Computed values

r2SCAN gives SrVZnF<sub>6</sub> (No. 149) a unit-cell parameter a of 5.387 Å and a unit-cell edge length c of 5.180 Å.
HSE06 predicts that the (110) surface of Hf5Se4 (I4/m) (14.6 Å film) has a calculated VBM–CBM gap of 0.0 eV.
HSE06 predicts that Cu<sub>2</sub>MnSiS<sub>4</sub> (1 0 0) (No. 121) (film thickness 13.2 Å) has an electron affinity of 6.0 eV.
vdW-DF2 predicts that a neutral cesium monovacancy (VCs) in CsLiMgS<sub>2</sub> (No. 12) (calculated in a cell of 30 atoms) has a total spin magnetic moment of the cell of 1.001 μ_B and a largest atomic spin magnetic moment of 0.083 μ_B.